Li atom dissolved interstitially in amorphous Na2Si2O5, net charge +1, mean of per-cell minimum-energy sites | r2SCAN (remark: a learned potential made the glass) | net atomic charge of Li from Bader analysis: 0.90 e | net spin moment: 0 Bohr magnetons
Ge (No. 227), interstitial Li at the (111) extrinsic stacking fault, charge state +1 | r2SCAN (VASP) | QTAIM charge q(Li) on the minimum-energy site in or adjoining the fault: 0.9 e | closest lithium–germanium contact at the energetically preferred site in or adjoining the fault: 2.684 Å | net atomic charge of Li from Bader analysis, far from the fault: 0.9 e | shortest Li–Ge bond length far from the fault: 2.533 Å
single Li atom on freestanding pristine monolayer SnS2 in the 1T phase, adatom at its binding site | r2SCAN+rVV10 | net atomic charge of Li from Bader analysis: 0.91 e | shortest Li-S distance: 2.45 Å
Mo (Im-3m), Li on Mo's site at the top of the slip by 1/2[1-11] on (110) | r2SCAN | net atomic charge of Li from Bader analysis, site nearest the fault plane: 0.82 e | nearest-neighbour distance of Li at the site closest to the fault plane: 2.695 Å | net atomic charge of Li from Bader analysis, far from the fault: 0.83 e | shortest interatomic distance to Li at a site far from the fault: 2.747 Å | defect relaxation volume away from the fault, in the bulk-like region: -2.8 Å³